Computed values

| Crystal | Symmetry | Case | Functional | Change in net magnetic moment per vacancy [Bohr magnetons] |
|---|---|---|---|---|
| Cu2ZnSnTe3Se | Cm | neutral V_Se | r2SCAN+rVV10 | 0.00 |
| Sr2AgAsI2 | P63/mmc | neutral I vacancy | r2SCAN+rVV10 | 1 |
| ZnAl4As4Se | R3m | neutral V_Al | DFT (r2SCAN) | 1.98 |
| CoCr2O6 | P4_2/mnm | neutral V_O | DFT (r2SCAN) | 0.00 |
| KNiBO3 | P2_13 | neutral V_O | r2SCAN+U | 0.00 |
| Tc5FeRh2 | Amm2 | neutral V_Fe | DFT (r2SCAN) | 0.81 |
| Cs2Cd3S4 | Ibam | neutral V_Cd | r2SCAN+rVV10 | 0.00 |
| Pb5Hf4ZrO15 | R-3 | neutral O vacancy | DFT (r2SCAN) | 0.00 |
| HfPt5Sn | P4/mmm | neutral V_Pt | DFT-LDA | 0.00 |
| Y3Bi2Se | P-3m1 | neutral Se vacancy | r2SCAN+rVV10 | 0.00 |
| Ac3AsS3 | R3c | neutral V_S | DFT (r2SCAN) | 0.00 |
| LuHgHf2N2 | P63/mmc | neutral N vacancy | DFT (r2SCAN) | 0.00 |